Simulation summary

| Crystal | Space group | Method | Result |
|---|---|---|---|
| Y$_3$Ag$_3$HfSe$_8$ | R-3m, rhombohedral | r2SCAN+rVV10 | average QTAIM atomic volume of Ag 19.4 Å^3; average QTAIM atomic volume of Y 15.1 Å^3; average QTAIM atomic volume of Hf 13.4 Å^3; average QTAIM atomic volume of Se 31.8 Å^3 |
| CaLaPt | Amm2, orthorhombic | r2SCAN | average QTAIM atomic volume of Ca 20.2 Å^3; average QTAIM atomic volume of La 30.4 Å^3; average QTAIM atomic volume of Pt 43.6 Å^3 |
| Zr$_4$Zn$_3$Al | P4/mmm, tetragonal | r2SCAN | average QTAIM atomic volume of Zr 17.0 Å^3; average QTAIM atomic volume of Zn 19.7 Å^3; average QTAIM atomic volume of Al 21.0 Å^3 |
| YPdZn | P-62m, hexagonal | r2SCAN | average QTAIM atomic volume of Y 15.6 Å^3; average QTAIM atomic volume of Pd 24.9 Å^3; average QTAIM atomic volume of Zn 18.1 Å^3 |
| cobalt(II) niobate (CoNb$_2$O$_6$) | C2/m, monoclinic | r2SCAN+U | average QTAIM atomic volume of Co 10.3 Å^3; average QTAIM atomic volume of Nb 9.5 Å^3; average QTAIM atomic volume of O 13.6 Å^3 |
| V12CuGe3 | Pmmm | r2SCAN | average QTAIM atomic volume of V 11.8 Å^3; average QTAIM atomic volume of Cu 16.0 Å^3; average QTAIM atomic volume of Ge 18.3 Å^3 |
| TbCo3B2 | P6/mmm | r2SCAN | average QTAIM atomic volume of Tb 14.3 Å^3; average QTAIM atomic volume of Co 11.1 Å^3; average QTAIM atomic volume of B 8.4 Å^3 |
| Na$_3$RhTi$_2$S$_6$ | C2/m, monoclinic | r2SCAN | average QTAIM atomic volume of Na 8.9 Å^3; average QTAIM atomic volume of Rh 14.1 Å^3; average QTAIM atomic volume of Ti 9.8 Å^3; average QTAIM atomic volume of S 26.2 Å^3 |
| TmCrO$_4$ | I4$_1$22, tetragonal | r2SCAN+U | average QTAIM atomic volume of Tm 11.7 Å^3; average QTAIM atomic volume of Cr 7.5 Å^3; average QTAIM atomic volume of O 14.2 Å^3 |
| NiTa$_8$Se$_8$ | Pnma, orthorhombic | r2SCAN | average QTAIM atomic volume of Ni 14.7 Å^3; average QTAIM atomic volume of Ta 15.1 Å^3; average QTAIM atomic volume of Se 24.9 Å^3 |
| Sr2Zn5Ge3 | P4mm | r2SCAN | average QTAIM atomic volume of Sr 18.7 Å^3; average QTAIM atomic volume of Zn 17.6 Å^3; average QTAIM atomic volume of Ge 24.7 Å^3 |
| Sr$_6$Bi$_2$AsN | P2$_1$/c, monoclinic | r2SCAN+rVV10 | average QTAIM atomic volume of Sr 22.2 Å^3; average QTAIM atomic volume of Bi 65.9 Å^3; average QTAIM atomic volume of As 43.0 Å^3; average QTAIM atomic volume of N 23.2 Å^3 |